Crystal; System; Theory; Remark; Dissociation energy D_0 [eV]
breakup of the gaseous Li(OAc)⁺ ion into a singly charged lithium cation and neutral OAc; -; ωB97M-V//ωB97X-D3(BJ); not checked against measurements; 1.51
gas-phase elimination of an atomic hydrogen anion from InH2(NH2)⁻ to leave InH(NH2); -; ωB97M-V//ωB97X-D3(BJ); not checked against measurements; 2.63
the gas-phase dissociation InCl2(AsH3)⁺ → InCl2⁺ + AsH3; -; ωB97M-V//ωB97X-D3(BJ); not checked against measurements; 1.42
reaction WO2I⁺(g) → WO2⁺(g) + I(g); -; ωB97M-V//ωB97X-D3(BJ); not checked against measurements; 2.94
the gas-phase dissociation SOF3⁺ → SF3 + O⁺; -; ωB97M-V//ωB97X-D3(BJ); not checked against measurements; 9.07
the gas-phase dissociation COBr⁻ (in loosely held pieces) → CBr⁻ + O; -; ωB97M-V//ωB97X-D3(BJ); not checked against measurements; 9.71
gas-phase dissociation Rh(allyl)⁺ → Rh⁺ + allyl; -; ωB97M-V//ωB97X-D3(BJ); "not checked against measurements; unsure, as CCSD(T) disagrees; an atom's spin-orbit lowering may be too small"; 3.33
gas-phase elimination of an atomic chlorine anion from SiClBrI⁻ to leave SiBrI; -; ωB97M-V//ωB97X-D3(BJ); not checked against measurements; 2.45
gas-phase dissociation SiH2(NsBu2)⁻ → SiH(NsBu2) + H⁻; -; ωB97M-V//ωB97X-D3(BJ); not checked against measurements; 2.52
H atom loss from gas-phase GeH2Cl2⁻ to give GeHCl2⁻; -; ωB97M-V//ωB97X-D3(BJ); not checked against measurements; 1.31
RuF2(CO)⁻ + CO dissociation channel of gas-phase RuF2(CO)2⁻; -; ωB97M-V//ωB97X-D3(BJ); not checked against measurements; 1.64
gas-phase dissociation GeCl3(NMe2)⁻ → GeCl2(NMe2)⁻ + Cl; -; ωB97M-V//ωB97X-D3(BJ); not checked against measurements; 2.08
gas-phase dissociation InH2(OEt)⁻ → InH(OEt) + H⁻; -; ωB97M-V//ωB97X-D3(BJ); not checked against measurements; 2.92
gas-phase dissociation SiMe3(dmp)⁺ (rearranged) → SiMe3⁺ + dmp; dmp: 3-dimethylaminopropyl; ωB97M-V//ωB97X-D3(BJ); not checked against measurements; 2.70
the gas-phase dissociation ZrCpMe3⁻ → ZrCpMe2 + CH3⁻; -; ωB97M-V//ωB97X-D3(BJ); not checked against measurements; 3.13
gas-phase dissociation TeMe2⁻ → TeMe + CH3⁻; -; ωB97M-V//ωB97X-D3(BJ); "not checked against measurements; the ion is at best metastable"; 1.61
gas-phase dissociation AlHEt⁻ → AlEt + H⁻; -; ωB97M-V//ωB97X-D3(BJ); not checked against measurements; 2.16
gas-phase dissociation CF2BrCF2Br⁺ → CF2Br⁺ + CF2Br; parent molecule: 1,2-dibromotetrafluoroethane; ωB97M-V//ωB97X-D3(BJ); not checked against measurements; 1.52
gas-phase dissociation Ni(C2Me2)(CO)3⁺ → Ni(CO)3⁺ + MeC≡CMe; C2Me2: 2-butyne; ωB97M-V//ωB97X-D3(BJ); "not checked against measurements; far from the other functionals; the double hybrid and the other functionals disagree"; 1.44
gas-phase dissociation GeCl2(OMe)⁺ → GeCl(OMe) + Cl⁺; -; ωB97M-V//ωB97X-D3(BJ); not checked against measurements; 6.74
gas-phase dissociation MgCl(OtBu)⁺ → Mg(OtBu) + Cl⁺; -; ωB97M-V//ωB97X-D3(BJ); not checked against measurements; 8.88
gas-phase dissociation GaMe2(OiPr)⁺ → GaMe(OiPr) + CH3⁺; -; ωB97M-V//ωB97X-D3(BJ); not checked against measurements; 4.34
Co(CO)3⁻ + SiCl3 dissociation channel of gas-phase Co(SiCl3)(CO)3⁻; -; ωB97M-V//ωB97X-D3(BJ); "not checked against measurements; far from the other functionals; the double hybrid and the other functionals disagree"; 3.79
reaction CrF2⁺(g) → CrF⁺(g) + F(g); -; ωB97M-V//ωB97X-D3(BJ); not checked against measurements; 3.37